Computed values

## tetragonal AuAg₂GeSe₄ [I-4, tetragonal], Li incorporated on the Ag sublattice (site 2 of 2), 1 out of 8
DFT-PBEsol results
substitution energy: -1.71 eV

## monoclinic Mg₃ZnO₄ [C2/c, monoclinic], Li incorporated on the Mg sublattice (site 2 of 2), 1 out of 12
PET-OMat-S (machine-learned potential) results
substitution energy: 2.36 eV

## tetragonal MgNb₂Ir₂ [P4/mbm, tetragonal], W incorporated on the Nb sublattice, 1 out of 12
DFT-PBEsol results
substitution energy: 0.84 eV

## tetragonal Y₃ZnAl₂ [P4/mmm, tetragonal], Ni incorporated on the Al sublattice, 1 out of 8
WC results
remark: doubtful: it includes the strain energy of another functional's geometry
substitution energy: 0.68 eV

## trigonal In₃Au₃PdSn₂ [P3m1, trigonal], Cd incorporated on the Sn sublattice (10-fold site), 1 out of 8
PET-OMat-S (machine-learned potential) results
substitution energy: -0.13 eV

## rhombohedral Cr₂MoVO₆ [R3, rhombohedral], Bi incorporated on the Cr sublattice (site 2 of 2), 1 out of 8
DFT-HSE06 results
remark: doubtful: it relaxed to a cell whose proportions differ from the given one's by over 8%
substitution energy: 5.16 eV

## NiAs-type TiSe [P6₃/mmc, hexagonal], S incorporated on the Se sublattice, 1 out of 18
DFT-r2SCAN results
substitution energy: -0.71 eV

## triclinic In₂GaAs₂Sb [P1, triclinic], Sn incorporated on the Ga sublattice (next to 3 As and 1 Sb), 1 out of 6
DFT (LDA) results
remark: doubtful: it includes the strain energy of another functional's geometry
substitution energy: 0.77 eV

## L12 TaCo₃ [Pm-3m, cubic], Sn incorporated on the Co sublattice, 1 out of 24
MACE-MPA-0 (machine-learned potential) results
substitution energy: 1.77 eV

## stannite Cu₂ZnGeSe₄, Al incorporated on the Cu sublattice, 1 out of 10
DFT-r2SCAN results
substitution energy: 0.05 eV

## T′-La₂CuO₄, Nb incorporated on the La sublattice, 1 out of 10
MACE-MPA-0 (machine-learned potential) results
substitution energy: 1.17 eV

## rhombohedral RhCr₃S₆ [R-3, rhombohedral], Sn incorporated on the Cr sublattice (site 2 of 2), 1 out of 9
DFT-PBEsol results
substitution energy: 1.78 eV

## trigonal Hf₅S₃Se₅Te₂ [P3m1, trigonal], Br incorporated on the Se sublattice (site 2 of 5), 1 out of 15
HSE06+D3(BJ) results
substitution energy: 0.10 eV

## orthorhombic TiTaPtAl₃ [Amm2, orthorhombic], Au incorporated on the Pt sublattice, 1 out of 6
DFT (LDA) results
remark: doubtful: it includes the strain energy of another functional's geometry
substitution energy: 0.83 eV

## La2ZnO4 [P-1], S substituting for O (site 4 of 4), 1 in 16
DFT-HSE06 results
substitution energy: 1.63 eV

## 1T-TiS₂, F incorporated on the S sublattice, 1 out of 18
DFT-r2SCAN results
remark: doubtful: it includes the strain energy of another functional's geometry
substitution energy: -2.67 eV